Q: What does PBE give for a neutral Si-on-Sc antisite defect in thortveitite (Sc2Si2O7) (C2/m) (supercell size: 33 atoms)?
A: The calculated widest band gap in the vicinity of the Fermi level is 4.344 eV and the calculated energy gap between occupied and unoccupied states is 0.000 eV.

Task: estimate the HSE06 result for a Zn-on-Al substitution (site 3 of 4) in Al4TeSeS2 (P3m1) (1 out of 16).
Answer: calculated widest band gap in the vicinity of the Fermi level 0.441 eV and calculated energy gap between occupied and unoccupied states 0.000 eV

Q: What does LDA give for Mg3S2Te (P3m1)?
A: The calculated widest band gap in the vicinity of the Fermi level is 0.989 eV and the calculated energy gap between occupied and unoccupied states is 0.989 eV.

Q: What does r2SCAN+rVV10 give for a Hf-on-Al substitution in MgGaAlO4 (R3m) (1 out of 4)?
A: The calculated widest band gap in the vicinity of the Fermi level is 2.014 eV and the calculated energy gap between occupied and unoccupied states is 0.000 eV.

Task: estimate the HSE06@PBE result for a neutral Si-on-C antisite defect (site 4 of 5) in Hf2Si3C5 (P3m1) (supercell size: 30 atoms).
Answer: calculated widest band gap in the vicinity of the Fermi level 1.554 eV and calculated energy gap between occupied and unoccupied states 1.554 eV

Task: estimate the mBJ result for anatase TiO2 (I41/amd).
Answer: calculated widest band gap in the vicinity of the Fermi level 3.139 eV and calculated energy gap between occupied and unoccupied states 3.139 eV
When it is measured, the band gap is 3.2 eV (anatase).

Task: estimate the PBEsol result for Al2Ga2InAs5 (Cm).
Answer: calculated widest band gap in the vicinity of the Fermi level 0.364 eV and calculated energy gap between occupied and unoccupied states 0.364 eV

Task: estimate the PBE0 result for a neutral As vacancy in wurtzite AlAs (P63mc) (72-atom cell).
Answer: calculated widest band gap in the vicinity of the Fermi level 0.926 eV, calculated energy gap between occupied and unoccupied states 0.897 eV and maximum site-projected spin moment 0.137 μ_B
In experiments on undoped AlAs (zincblende, F-43m), the band gap is 2.15 eV (300 K, indirect).

Q: What does WC give for a neutral missing Ti atom (site 1 of 2) in NASICON-type Ti4CaP6O24 (supercell size: 35 atoms)?
A: The calculated widest band gap in the vicinity of the Fermi level is 2.286 eV and the calculated energy gap between occupied and unoccupied states is 0.046 eV.

Task: estimate the PBEsol result for a neutral O vacancy (4-fold site) in HfZr2SiO8 (I-4) (24-atom cell).
Answer: calculated widest band gap in the vicinity of the Fermi level 2.152 eV and calculated energy gap between occupied and unoccupied states 2.152 eV

Task: estimate the PBEsol result for Cd3S2Se (Cm).
Answer: calculated widest band gap in the vicinity of the Fermi level 0.812 eV and calculated energy gap between occupied and unoccupied states 0.812 eV

Q: What does PBE0 give for ordered AlP0.4As0.6 (R3m)?
A: The calculated widest band gap in the vicinity of the Fermi level is 2.970 eV and the calculated energy gap between occupied and unoccupied states is 2.970 eV.

Q: What does HSE06 give for a neutral missing Ta atom in monoclinic TaInO4 (supercell size: 24 atoms)?
A: The calculated widest band gap in the vicinity of the Fermi level is 1.823 eV, the calculated energy gap between occupied and unoccupied states is 0.630 eV, the net spin magnetization integrated over the cell is 5 μ_B and the maximum site-projected spin moment is 0.784 μ_B.

Task: estimate the r2SCAN+rVV10 result for a P-on-S substitution in CrCsS2 (R-3m) (1 out of 14).
Answer: calculated widest band gap in the vicinity of the Fermi level 0.716 eV and calculated energy gap between occupied and unoccupied states 0.709 eV

Task: estimate the LDA result for Ga substituting for C (2-fold site) in rhombohedral B4C (R-3m) (1 in 12) (remark: doubtful).
Answer: calculated widest band gap in the vicinity of the Fermi level 0.387 eV
Experimentally, undoped B4C (icosahedral, R-3m) has a band gap of 2.0 eV.

Q: What does PBE+D3(BJ) give for a Mg-on-Sb substitution in Sb2Se2Te (R-3m) (with 25% magnesium)?
A: The calculated widest band gap in the vicinity of the Fermi level is 0.208 eV and the calculated energy gap between occupied and unoccupied states is 0.000 eV.

Task: estimate the revPBE result for a neutral Li interstitial in NbTaLi2O6 (R3) (supercell size: 40 atoms).
Answer: calculated widest band gap in the vicinity of the Fermi level 3.024 eV and calculated energy gap between occupied and unoccupied states 0.000 eV

Q: What does LDA give for a neutral Se-on-S antisite defect (next to 3 Zr) in SnZrS2Se2 (P3m1) (supercell size: 24 atoms)?
A: The calculated widest band gap in the vicinity of the Fermi level is 0.217 eV and the calculated energy gap between occupied and unoccupied states is 0.217 eV.

Task: estimate the PBE result for Mn substituting for Sc (site 1 of 2) in Sc2PbSnO6 (R3) (1 in 6) (remark: doubtful).
Answer: calculated widest band gap in the vicinity of the Fermi level 0.974 eV

Task: estimate the r²SCAN result for a neutral missing Mg atom (site 3 of 5) in CdZnMg5Se7 (Imm2) (supercell size: 28 atoms).
Answer: calculated widest band gap in the vicinity of the Fermi level 1.206 eV and calculated energy gap between occupied and unoccupied states 0.000 eV

Q: What does PBE0@PBE give for Se substituting for O in HfO2 (P-3m1) (1 in 18)?
A: The calculated widest band gap in the vicinity of the Fermi level is 5.403 eV and the calculated energy gap between occupied and unoccupied states is 5.403 eV.
Experimentally, undoped HfO2 (phase not stated) has a band gap of 5.55 eV.

Task: estimate the LDA result for a Si-on-N substitution in Li2CN2 (I4/mmm) (1 out of 18).
Answer: calculated widest band gap in the vicinity of the Fermi level 1.821 eV and calculated energy gap between occupied and unoccupied states 0.000 eV

Q: What does PBE give for alpha-Ga2O3 (R-3c)?
A: The calculated widest band gap in the vicinity of the Fermi level is 2.678 eV and the calculated energy gap between occupied and unoccupied states is 2.678 eV.
In the lab, it shows a band gap of 5.1 eV (α, corundum).

Q: What does LDA give for ordered Mg0.5Zn0.5O (P3m1)?
A: The calculated widest band gap in the vicinity of the Fermi level is 1.623 eV and the calculated energy gap between occupied and unoccupied states is 1.623 eV.
Experimentally, Mg0.5Zn0.5O (alloy) has a band gap of 4.5 eV (film, metastable solid solution).